Simulation summary

1. OH-terminated α-cristobalite SiO2(101) with 4.9 single Si-OH groups per nm², those unreacted O-H bonds that were held in place (5 per cell) around the step O-HfCl3* + H2Se → O-HfCl2(SeH)* + HCl (earlier: HfCl4 binds at O-H and loses Cl as HCl), cell area 1.6 nm²: finite-field PBEsol (remark: not checked against measurements; the product may have lower forms; each bond is taken as a local mode) total IR absorption intensity of these bonds' stretches in the step's product state (E-field along the surface normal) 176 km/mol
2. (111) surface of MgO, hydroxylated with 13.1 bridging OH per nm², those unreacted O-H bonds that were held in place (3 per cell) around the step O-H* + Hf(NMe2)4 → O-Hf(NMe2)3* + HNMe2, cell area 0.9 nm²: finite-field PBEsol (remark: not checked against measurements; the product may have lower forms; each bond is taken as a local mode) total IR absorption intensity of these bonds' stretches in the step's product state (E-field along the surface normal) 24 km/mol
3. Si(110) covered with hydrogen except at the reacting site, those unreacted Si-H bonds that were held in place (6 per cell) around the step SnCl4(g) → SnCl3* + Cl* (at two bonded surface atoms (bare Si and bare Si)), cell area 1.3 nm²: finite-field PBEsol (remark: not checked against measurements; the product may have lower forms; each bond is taken as a local mode) total IR absorption intensity of these bonds' stretches in the step's product state (E-field along the surface normal) 16 km/mol
4. β-Si3N4(0001) functionalized with NH2 at 6.0/nm² and NH at 6.0/nm², those unreacted N-H bonds that were held in place (16 per cell) around the step N-H* + HfCl4 → N-HfCl3* + HCl, cell area 1.5 nm²: finite-field PBEsol (remark: not checked against measurements; the product may have lower forms; each bond is taken as a local mode) total IR absorption intensity of these bonds' stretches in the step's product state (E-field along the surface normal) 124 km/mol
5. hydroxylated α-Al2O3(0001), with 15.3 bridging OH per nm², those unreacted O-H bonds that were held in place (15 per cell) around the step O-H* + Hf(MeCp)2Me(OMe) → O-Hf(MeCp)2(OMe)* + CH4, 1.4 nm² cell: finite-field PBEsol (remark: not checked against measurements; the product may have lower forms; each bond is taken as a local mode) total IR absorption intensity of these bonds' stretches in the step's product state (E-field along the surface normal) 73 km/mol
6. HfO2(001) (monoclinic, hydroxylated, 7.6 bridging OH/nm²), those unreacted O-H bonds that were held in place (5 per cell) around the step O-H* + SiMe3(NMe2) → O-SiMe3* + HNMe2, cell area 1.1 nm²: finite-field PBEsol (remark: not checked against measurements; the product may have lower forms; each bond is taken as a local mode) total IR absorption intensity of these bonds' stretches in the step's product state (E-field along the surface normal) 20 km/mol